{"formula": "HfZr2Se6", "sg": "Immm", "xc": "MACE-MPA-0 (machine-learned potential)", "remark": "without LO-TO splitting", "highest zone-center phonon [cm⁻¹]": 196}